According to r2SCAN, GaIn2AlAs4 [P-42m] (+1.6% [001] uniaxial strain, lateral dimensions fixed) has a calculated minimum direct band gap of 0.608 eV.
According to PBEsol, α-bismuth(III) oxide has an enthalpy of formation of -1.23 eV per atom. In the lab, it shows a formation enthalpy of -574 kJ/mol (monoclinic, 298 K).
At the HSE06@PBE level, aluminum antimonate [P3_121] shows a calculated minimum direct band gap of 4.502 eV.
At the PBE level, a nanosheet of Sc2CdSe4 shows an ionization potential (IP) of 5.44 eV.
At the PBEsol level, Co2Pd [Immm] shows a volume of 11.9 Å^3/atom.
According to PET-MAD-S 1.6 (machine-learned potential), Hg2AsI [R3m] has a volume of 34.3 Å^3/atom.
According to PET-OMat-S (machine-learned potential), cubic STO (biaxially strained by +4.5% in the (001) plane) has a lowest zone-centre optic mode frequency (negative when imaginary) of -305.3 cm-1.
At the PBE level, Mn4Tm3Ge4 [Immm] shows an a of 4.032 Å, a lattice parameter b of 7.100 Å and a unit-cell parameter c of 13.48 Å.
According to r²SCAN+rVV10, W3MoS4Se4 [Pm] (remark: doubtful: it includes the strain energy of another functional's geometry) has an enthalpy of formation of -0.81 eV per atom.
According to PBEsol, Ta2I [C2/m] has a bulk elastic modulus of 113 GPa.
According to PBEsol, Hg5S3Se2 [R3m] (biaxially strained by -1% in the (0001) plane) has a volume of 26.5 Å^3/atom.
At the HSE06 level, a nanosheet of germanium monosulfide shows a calculated minimum direct band gap of 2.644 eV.
According to MACE-MPA-0 (machine-learned potential), PdCaF6 [R-3] (biaxially strained by -2% in the (0001) plane) has an E(ε) − E(0) of 1.231 meV per atom and a mean in-plane normal stress in the tension-positive convention of -0.587 GPa.
According to SevenNet-l3i5 (machine-learned potential), ScCu2N2I [I-4m2] has an enthalpy of formation of -0.25 eV per atom.
According to PBE, Zr2PbCaO6 [I-42m] (remark: doubtful) has an electron effective mass m* of 0.49 mₑ.
At the RPBE level, Cd2MgO3 [P3m1] shows a directionally averaged hole effective mass (harmonic mean) of 0.396 mₑ.
At the HSE06@PBE level, Zr2HfBa3O9 [Cmmm] shows a calculated band gap of 5.14 eV.
According to PBEsol, Al8WTaTi2 [Imm2] (+0.75% [100] uniaxial strain) has an a of 3.913 Å, a lattice parameter b of 7.859 Å, a unit-cell parameter c of 12.08 Å, a mass per unit volume of 6.044 g cm⁻³, a mean distance to the closest neighbouring atom of 2.680 Å and a smallest first-neighbour distance of tantalum of 2.708 Å.
At the SevenNet-0 (machine-learned potential) level, SnTi2MnO6 [R3] shows a lowest zone-centre optic mode frequency (negative when imaginary) of 91.48 cm-1.
At the PBE level, ZnCdCu2O4 [Cm] shows a calculated band gap of 0.00 eV.
According to PBE, Zr2PbSrO6 [Pmm2] (biaxially strained by -1.6% in the (010) plane) has an E(ε) − E(0) of 6.050 meV per atom and a mean in-plane normal stress in the tension-positive convention of -4.149 GPa.
At the rigid-ion Morse (force field) level, Ca2ZrTiO6 [I4/m] shows a volume of 12.3 Å^3/atom.
According to MACE-MPA-0 (machine-learned potential), InAgO [Cmme] has a volume of 20.3 Å^3/atom.
At the optB88-vdW level, ScBN2 [Pmmn] shows a calculated band gap of 0.00 eV.
At the SCAN level, GeSi4C4Sn [P3m1] shows a mean density of states in a window of roughly ±0.2 eV centred on E_F of 0.123 states/eV per atom.
According to PBE, Ni3CoSi4 [R3] (biaxially strained by -2% in the (0001) plane) has an a of 6.234 Å, a unit-cell parameter c of 7.876 Å, a mass per unit volume of 6.528 g cm⁻³, a mean distance to the closest neighbouring atom of 2.338 Å, a smallest first-neighbour distance of cobalt of 2.354 Å and a distance from Co to its farthest first-shell neighbor of 2.426 Å.
At the vdW-DF-C09 level, VMoC [P3m1] shows a volume of 11.5 Å^3/atom.
At the PBEsol level, Ga6P4SbAs [Cm] shows a volume of 21.7 Å^3/atom.
At the GFN1-xTB (tight binding) level, GaAl2PAs2 [Imm2] shows a volume of 22.1 Å^3/atom.
At the MACE-MPA-0 (machine-learned potential) level, niobium diantimonide [C2/m] (biaxially strained by +1.6% in the (010) plane, cell otherwise fixed) shows an E(ε) − E(0) of 9.490 meV per atom and a mean in-plane normal stress in the tension-positive convention of 3.964 GPa.
At the PBE level, WNbTa2C4 [P-6m2] (biaxially strained by -2% in the (0001) plane) shows a mean density of states in a window of roughly ±0.2 eV centred on E_F of 0.635 states/eV per atom.
According to r2SCAN, nickel arsenide [P6_3/mmc] (wurtzite-type initial configuration) (remark: doubtful: it includes the strain energy of another functional's geometry) has an enthalpy of formation of -0.04 eV per atom. In the lab, it shows a formation enthalpy of -72 kJ/mol (hexagonal, 298 K).